With r²SCAN, we obtain for cubic InCo7 (No. 225) a formation energy from the elements of 0.2 eV per atom.
Calculations on tetragonal TaGeP (No. 129) with HSE03 yield a volume of 16 Å^3/atom.
With r²SCAN, we obtain for tetragonal SnZr2 (No. 139) (remark: without LO-TO splitting) a top zone-centre optical mode of 204 cm⁻¹.
Calculations on trigonal Ge3S4Se2 (No. 156) with r²SCAN (remark: doubtful: it includes the strain energy of another functional's geometry) yield a formation energy from the elements of -0.2 eV per atom.
Calculations on cubic Ga2Sc6N (No. 225) ((001) plane strained biaxially by -0.5%) with AM05 yield a density of states N(E) averaged over approximately E_F ± 0.2 eV of 0.862 states/eV per atom.
With HSE06, we obtain for tetragonal IrBa2O4 (No. 139) (-0.5% strain applied along the [110] axis) (remark: without LO-TO splitting) a top zone-centre optical mode of 593 cm⁻¹.
With GFN1-xTB (tight binding), we obtain for fluorite-type cobalt disilicide (No. 225) ((111) plane strained biaxially by +2%) a strain energy E_s of 7.995 meV atom⁻¹ and a ⟨σ_∥⟩ (tension positive) of 4.575 GPa.
With HSE03, we obtain for LaNiON (Pmmm) a density of states N(E) averaged over approximately E_F ± 0.4 eV of 0.157 states/eV per atom, a largest normal-mode wavenumber at the simulation cell's Brillouin-zone center of 697.3 cm⁻¹ and an energy relative to the composition-weighted average of LaNiO2 and LaNiN2 in their P4/mmm forms of -41.54 meV atom⁻¹.
Calculations on monoclinic ZnSrBa2S4 (No. 10) with evGW@r2SCAN yield a calculated minimum direct energy gap of 3.188 eV.
Calculations on rhombohedral AgCsBr2 (No. 166) with r²SCAN yield a conduction-band effective mass of 0.32 m₀.
Calculations on tetragonal PtSrGe3 (No. 107) with PBEsol yield a density of states N(E) averaged over approximately E_F ± 0.2 eV of 0.320 states/eV per atom.
Calculations on monoclinic Sn2AgYS4 (No. 10) (+2% strain applied along the [001] axis) with LDA yield a strain energy E_s of 1.981 meV atom⁻¹ and a σ (uniaxial, tension positive) of 1.493 GPa.